DFT results

| formula | system | method | remark | ¹⁷O quadrupole coupling constant (C_Q) [MHz] |
|---|---|---|---|---|
| amorphous InGaZnO4 | O atom (bonded to 2 In and 1 Ga at 1.82 to 2.16 Å), defect-free, quenched sample 2 | r2SCAN with semicore states | such values missed their lab check; a learned potential made the glass | 3.73 |